Computed values

1. Ir2PtNiSi4 (Pm), -2% biaxial strain in the (100) plane: AM05 theoretical band gap 0.0 eV
2. HfSi2N4 (Imma): r2SCAN theoretical band gap 1.1 eV